Calculated properties

Q: What does PBEsol give for Al$_4$GaN$_5$ (Immm) (-3.6% (001) biaxial strain, out-of-plane dimension fixed)?
A: The calculated band gap is 3.31 eV.

Q: What does PBEsol give for Li$_2$BaCaP$_2$ (P$\bar{3}$m1)?
A: The calculated band gap is 0.56 eV.

Q: What does r²SCAN+SOC give for La$_2$Ag$_3$AuSi$_4$ (C222) (P = 4.5 GPa)?
A: The volume is 18.9 Å³ per atom.

Task: estimate the r2SCAN result for TaW (Cmme).
Answer: transverse speed of sound in a polycrystal 2.316 km/s and elastic Debye temperature 301.4 K